First-principles data

We ran SCAN on NbScO4 in I41/amd and found that its formation enthalpy is -3.27 eV per atom.
When In2AgAuNi2 in Amm2 is calculated with DFT (r2SCAN), the a is 4.372 Å, the unit-cell parameter b is 5.644 Å, the unit-cell edge length c is 8.865 Å, the calculated density is 9.896 g/cm³ and the mean NN distance is 2.593 Å.
When Ga4Mn4WCr3Mo4 in P-43m is calculated with TM (remark: doubtful), the average DOS within approximately ±0.4 eV of the Fermi level is 0.669 states/eV per atom, the spin polarization near the Fermi level is -61.79 % and the highest spin moment of any atom is 1.459 μB.
When Si9C7 in P3m1 (pressurized to 4 GPa) is calculated with hybrid DFT (HSE06), the calculated band gap is 0.00 eV.